Simulation summary

Calculations on InWTi₂ in No. 123 with r²SCAN yield an electric field gradient Vzz at Ti of 0.60 ×10²¹ V/m², a Ti quadrupolar asymmetry parameter ηQ of 0.00, a Ti NQCC (absolute value) of 3.56 MHz, a frequency of the uppermost Ti NQR line of 0.762 MHz, an electric field gradient Vzz at W of 26.9 ×10²¹ V/m² and a W quadrupolar asymmetry parameter ηQ of 0.00.
Calculations on La₂CaSr₃Te₆ in No. 12 with r2SCAN+rVV10 yield a PDOS(EF) of strontium 4d orbitals per eV per atom of Sr of 0.37, a PDOS(EF) of calcium 3d orbitals per eV per atom of Ca of 0.18, a PDOS(EF) of lanthanum 5d orbitals per eV per atom of La of 1.45, a PDOS(EF) of lanthanum 4f orbitals per eV per atom of La of 0.17, a PDOS(EF) of tellurium 5s orbitals per eV per atom of Te of 0.002 and a PDOS(EF) of tellurium 5p orbitals per eV per atom of Te of 0.060.
With r2SCAN+rVV10, we obtain for Ag₅La₄Sb₇ in No. 121 a ratio of absorption cross-section to particle volume for a small sphere suspended in water at wavelengths of 400 to 700 nm of 12 μm²/μm³ and a ratio of absorption cross-section to particle volume for a small sphere suspended in water at wavelengths of 700 to 1350 nm of 5.9 μm²/μm³.
Calculations on Ni₁₂GdB₆ in No. 36 with r²SCAN yield a net spin moment of 0.00 μ_B/atom.
With r2SCAN+rVV10, we obtain for C₈H₁₄CuO₁₂ in No. 4 a bulk modulus B of 27 GPa.
Calculations on UMgB₂O₇ in No. 57 with HSE06 yield a computed electronic band gap of 4.37 eV.
With r²SCAN, we obtain for Ag₄Mg₅Sr₂ in No. 71 a ratio of absorption cross-section to particle volume for a small sphere suspended in water at wavelengths of 400 to 700 nm of 26 μm²/μm³ and a ratio of absorption cross-section to particle volume for a small sphere suspended in water at wavelengths of 700 to 1350 nm of 2.7 μm²/μm³.
Calculations on CuRh₁₄Fe in No. 38 with r²SCAN yield a cell volume per atom of 13.6 Å³/atom.
Calculations on Ce2NpTaN6 in P21/c with r²SCAN yield a product of resistivity and electron mean free path along the least favourable axis of 107 ×10⁻¹⁶ Ω m² and a transport spin polarization of 100 %.
With r²SCAN, we obtain for Al₃PtPd₂Hf₃ in No. 174 a density of states at the Fermi level of 0.47 per eV per atom.
Calculations on Au₂Pd₃V₂ in No. 2 with r²SCAN yield a largest magnetic moment from the spin density integrated over an atomic sphere of 1.73 μ_B.
With r2SCAN+rVV10, we obtain for LaTlGeS₄ in No. 11 an effective mass of electrons of 0.69 m_e.
With r²SCAN, we obtain for Zn₂Rh₃Sc in No. 164 a heat of formation of -0.72 eV atom⁻¹.
Calculations on ZrGaAcO₅ in No. 15 with r²SCAN yield a me* (DOS) of 0.46 m_e, an electron effective density of states (Nc) at room temperature of 7.7e+18 cm⁻³, an energy of the next conduction band above the lowest one of 0.47 eV, an effective mass of a hole (m*h) of 3.0 m_e, a m*_DOS,h of 6.8 m_e and an effective valence band density of states (300 K) of 4.4e+20 cm⁻³.
Calculations on AsTe₅ in No. 65 with r2SCAN+rVV10 yield a shortest As–Te bond length of 2.93 angstrom and a shortest Te–Te distance of 3.05 angstrom.
Calculations on SnPt₂La₅ in No. 140 with r²SCAN yield an elastic tensor component C11 of 77.1 GPa, an elastic tensor component C12 of 56.2 GPa, an elastic tensor component C13 of 39.4 GPa, an elastic tensor component C33 of 67.3 GPa, an elastic tensor component C44 of 17.4 GPa and an elastic tensor component C66 of 17.0 GPa.
With r²SCAN, we obtain for PdSrSi in No. 14 a density of states at the Fermi level of 0.26 per eV per atom.
With r2SCAN+rVV10, we obtain for C₁₅H₁₃Cl₂CoN₅S in No. 2 a cell volume per atom of 11.8 Å³/atom.
Calculations on AlY₄Se₂S in No. 10 with r²SCAN yield a shortest Y–S bond length of 2.83 angstrom, a shortest Y–Al bond length of 2.86 angstrom and a shortest Y–Se bond length of 2.89 angstrom.
With r²SCAN, we obtain for NbV2Pd9 in P4/mmm a density of states at the Fermi level of 0.50 per eV per atom.
Calculations on VBaLiCl₆ in No. 149 with r2SCAN+U+rVV10 shifted to the HSE06 gap yield a static refractive index n(0) of 1.75, a high-frequency dielectric constant ε∞ of 3.06, a refractive index n (λ = 589 nm) of 1.79, a zero-frequency electronic birefringence Δn(0) of 0.002, a birefringence Δn at 589 nm of 0.001 and an Abbe value of 27.
With r²SCAN, we obtain for SnInPt₂Sr in No. 11 a Fermi-level density of states g(EF) in the presence of SOC of 0.41 per eV per atom.
With r²SCAN, we obtain for Au2PdAl in Fmmm a cell volume per atom of 16.0 Å³/atom.
With r²SCAN, we obtain for Ga₃IrRh₂Ti₃ in No. 189 a R(450 nm) of 53 %, a R(550 nm) of 58 %, a R(633 nm) of 54 % and a R(650 nm) of 54 %.
Calculations on Sr2CuAu2 in Immm with r²SCAN yield a ħω_p (intraband, unscreened) of 4.68 eV, a smallest principal value of unscreened ħω_p of 3.66 eV, an energy of the lowest-lying plasmon of 8.11 eV, a plasmonic quality factor −ε1/ε2 at 633 nm of 1.3, a solar absorptance of an opaque sample of 36 % and a visible transmittance T_vis at a film thickness of 10 nm of 50 %.
With r²SCAN, we obtain for VHfB₃ in No. 63 a ħω_p (intraband, unscreened) of 3.37 eV, a smallest principal value of unscreened ħω_p of 3.17 eV, an energy of the lowest-lying plasmon of 22.93 eV, a solar absorptance of an opaque sample of 44 %, a visible transmittance T_vis at a film thickness of 10 nm of 24 % and a spectral width of the hyperbolic regime of 0.00 eV.
Calculations on CsK2CeI6 in R3 with r2SCAN+U yield an energy above hull (E_hull) of 34 meV atom⁻¹ and a mass per unit volume of 3.49 g/cm^3.
Calculations on Co₂YCP in No. 63 with r²SCAN yield a rigidity modulus of 101 GPa, a Young's modulus of elasticity of 253 GPa, a Poisson's ratio σ of 0.26, a mass per unit volume of 6.61 g/cm^3, a K of 173 GPa and a universal elastic anisotropy index of 0.19.
With r2SCAN+rVV10, we obtain for KInSe2 in C2/c a bulk modulus B of 23 GPa.
Calculations on VGa₂I₈ in No. 12 with r2SCAN+U+rVV10 yield a VB1–VB2 splitting in the spin channel of the VBM of 0.03 eV.
With r²SCAN, we obtain for ZrAuZn in Immm a number of electrons in occupied 4d states per Zr atom of 3.4, a normalized first moment of the occupied Zr 4d projected density of states about EF of -2.25 eV, a number of electrons in occupied 5d states per Au atom of 9.6, a normalized first moment of the occupied Au 5d projected density of states about EF of -5.31 eV, a number of electrons in occupied 3d states per Zn atom of 9.9 and a normalized first moment of the occupied Zn 3d projected density of states about EF of -7.61 eV.
With HSE06, we obtain for MnBiRbI₆ in No. 149 a computed minimum direct band gap of 3.46 eV and a computed SOC-corrected band gap of 2.42 eV.